Simulation summary

Crystal; Space group; System; Method; Result
TeO3; P6322; Ta substituting for Te, 1 in 12; r²SCAN; "lattice constant a 4.789 Å; lattice constant c 4.471 Å; mean distance from the doped site to its 6 nearest neighbours 1.966 Å; change in volume per atom 1.330 %"
Ca3La5Se8; R-3m; neutral La vacancy (site 3 of 3), 32-atom cell; r²SCAN; "mean outward shift of the defect site's first shell of neighbours 0.016 Å; largest shift of a host atom 0.075 Å"
AlO5Ti2; No. 63; -; SevenNet-0 (machine-learned potential); bulk modulus 177 GPa
EuO6Ta2; No. 123; V_{O}^{0} (6-fold site), 36-atom cell, from the pure elements; r²SCAN; defect formation energy 6.2 eV